Computed values

Calculations on LiIrGa2 (Fm-3m) (+3% biaxial strain in the (001) plane) with BLYP (remark: doubtful) yield an E<sub>strain</sub> of 5.170 meV atom⁻¹.
Calculations on ZrTiO4 (Cmmm) (-0.8% biaxial strain in the (100) plane) with PET-OMAD-S (machine-learned potential) yield an E<sub>strain</sub> of 2.391 meV atom⁻¹ and a mean in-plane stress σ<sub>∥</sub> (positive = tensile) of -4.218 GPa.
Calculations on Sn<sub>3</sub>Ge<sub>4</sub>Si<sub>5</sub> (P3m1) (-1% biaxial strain in the (0001) plane) with GGA-PBE yield an E<sub>strain</sub> of 2.359 meV atom⁻¹ and a mean in-plane stress σ<sub>∥</sub> (positive = tensile) of -1.494 GPa.
With PET-OMAD-S+D3(BJ) (machine-learned potential), we obtain for Mo2SSe2Te (P21/m) (+2.4% biaxial strain in the (001) plane) an E<sub>strain</sub> of 13.33 meV atom⁻¹ and a mean in-plane stress σ<sub>∥</sub> (positive = tensile) of 4.489 GPa.
With PBE+D3(BJ), we obtain for Bi<sub>3</sub>Te<sub>2</sub>Se (P3m1) (+1% biaxial strain in the (0001) plane, other dimensions held) an E<sub>strain</sub> of 1.941 meV atom⁻¹ and a mean in-plane stress σ<sub>∥</sub> (positive = tensile) of 0.961 GPa.
Calculations on vacancy-ordered double perovskite Cs<sub>2</sub>SnI<sub>6</sub> (+1% uniaxial strain along [001]) with PET-OMAD-S+D3(BJ) (machine-learned potential) yield an E<sub>strain</sub> of 0.208 meV atom⁻¹ and an applied uniaxial stress (σ > 0 for tension) of 0.169 GPa.
With PET-OMAD-S+D3(BJ) (machine-learned potential), we obtain for Mo<sub>2</sub>SSe<sub>3</sub> (P3m1) (+1.5% shear strain between [1-100] and [11-20]) an E<sub>strain</sub> of 0.934 meV atom⁻¹ and a tangential stress of 1.098 GPa.
With PET-MAD-S 1.6 (machine-learned potential), we obtain for GeSi3O8 (Immm) (+1.5% biaxial strain in the (001) plane) an E<sub>strain</sub> of 9.034 meV atom⁻¹ and a mean in-plane stress σ<sub>∥</sub> (positive = tensile) of 11.39 GPa.
With PET-OMat-S (machine-learned potential), we obtain for ZrRuN<sub>2</sub> (R-3m) (+3.6% shear strain between [0001] and [1-100]) an E<sub>strain</sub> of 8.348 meV atom⁻¹ and a tangential stress of 6.896 GPa.
Calculations on Fe<sub>2</sub>Pt<sub>2</sub>PdNi<sub>3</sub> (Pmm2) (-1.5% uniaxial strain along [001]) with EAM (force field) yield an E<sub>strain</sub> of 0.676 meV atom⁻¹ and an applied uniaxial stress (σ > 0 for tension) of -1.167 GPa.
Calculations on InGa<sub>2</sub>Al<sub>2</sub>As<sub>5</sub> (Cm) (+1% uniaxial strain along [010]) with PET-OMAD-S (machine-learned potential) yield an E<sub>strain</sub> of 0.603 meV atom⁻¹ and an applied uniaxial stress (σ > 0 for tension) of 0.837 GPa.
Calculations on RuCoAl (Cmcm) (+3% biaxial strain in the (001) plane) with GGA-PBEsol (remark: doubtful) yield an E<sub>strain</sub> of 25.39 meV atom⁻¹.
Calculations on TaRuCoAl (P4mm) (-0.75% biaxial strain in the (001) plane) with PET-OMAD-S (machine-learned potential) yield an E<sub>strain</sub> of 1.817 meV atom⁻¹ and a mean in-plane stress σ<sub>∥</sub> (positive = tensile) of -2.915 GPa.
Calculations on HfZrNi<sub>6</sub> (P-6m2) (+1% uniaxial strain along [11-20]) with PET-OMat-S (machine-learned potential) yield an E<sub>strain</sub> of 0.819 meV atom⁻¹ and an applied uniaxial stress (σ > 0 for tension) of 1.962 GPa.
Calculations on Se (P3121) (-0.75% biaxial strain in the (0001) plane) with revPBE+D3(BJ) yield an E<sub>strain</sub> of 0.299 meV atom⁻¹ and a mean in-plane stress σ<sub>∥</sub> (positive = tensile) of -0.236 GPa.
Calculations on Co<sub>2</sub>NiCu<sub>2</sub>Al<sub>5</sub> (P4mm) (-1.5% biaxial strain in the (001) plane) with SevenNet-l3i5 (machine-learned potential) yield an E<sub>strain</sub> of 1.823 meV atom⁻¹ and a mean in-plane stress σ<sub>∥</sub> (positive = tensile) of -1.607 GPa.
Calculations on Cu<sub>2</sub>InGaSe<sub>4</sub> (I-4) (-1.5% biaxial strain in the (100) plane) with GGA-PBEsol yield an E<sub>strain</sub> of 2.478 meV atom⁻¹ and a mean in-plane stress σ<sub>∥</sub> (positive = tensile) of -1.121 GPa.
Calculations on WMoS3Se (Cm) (-0.75% biaxial strain in the (100) plane) with SevenNet-0+D3(BJ) (machine-learned potential) yield an E<sub>strain</sub> of 1.625 meV atom⁻¹ and a mean in-plane stress σ<sub>∥</sub> (positive = tensile) of -1.981 GPa.
With PBE+D3, we obtain for B<sub>2</sub>AlP<sub>2</sub>As (P3m1) (-1.2% uniaxial strain along [0001]) an E<sub>strain</sub> of 1.964 meV atom⁻¹ and an applied uniaxial stress (σ > 0 for tension) of -3.495 GPa.
With CHGNet 0.3.0+D3(BJ) (machine-learned potential), we obtain for a sheet of ZrMo2O8 (+2% biaxial strain in its plane) an E<sub>strain</sub> of 3.822 meV atom⁻¹ and an average in-plane stress σ<sub>2D</sub> (+ tensile, − compressive) of 1.094 N/m.
Calculations on CdSeO<sub>3</sub> (Pnma) (+0.8% biaxial strain in the (010) plane) with PET-OMAD-S (machine-learned potential) yield an E<sub>strain</sub> of 0.639 meV atom⁻¹ and a mean in-plane stress σ<sub>∥</sub> (positive = tensile) of 0.931 GPa.
With Tersoff (force field), we obtain for SiGe<sub>7</sub> (P3m1) (-4.5% uniaxial strain along [0001]) an E<sub>strain</sub> of 23.11 meV atom⁻¹ and an applied uniaxial stress (σ > 0 for tension) of -7.389 GPa.
Calculations on Sc<sub>4</sub>CdPb (P-6m2) (+3% uniaxial strain along [1-100], other dimensions held) with PET-MAD-S 1.6 (machine-learned potential) yield an E<sub>strain</sub> of 7.080 meV atom⁻¹ and an applied uniaxial stress (σ > 0 for tension) of 3.030 GPa.
Calculations on Ba<sub>2</sub>CaWS<sub>6</sub> (I4/m) (+1% biaxial strain in the (100) plane) with vdW-DF2 yield an E<sub>strain</sub> of 1.402 meV atom⁻¹ and a mean in-plane stress σ<sub>∥</sub> (positive = tensile) of 0.824 GPa.